r2SCAN run on Mg₂NbN₃ [Cc], (010) surface finished: surface energy σ = 2.50 J m⁻²